Computed values

Formula	System	Method	Remark	Free-surface segregation energy from a substitutional site in bulk Mo (negative if bound) (solute on the Mo fracture surface) [eV]
Cr at the coincidence interface of Mo(110) with Ti-terminated TiN(111)	one solute atom per 0.98 nm², matched at 14:13 surface cells, rotated by 0.8°, TiN strained by 0.2% and -2.7%	r2SCAN	not checked against measurements; an idealized interface, with no sites tried inside the TiN	-0.38